First-principles data

Cu2AlGaS4 (space group P-3m1) was studied in AM05, where its computed largest energy gap near the Fermi level equals 0.892 eV and its computed E_gap (HOMO-LUMO) equals 0.892 eV.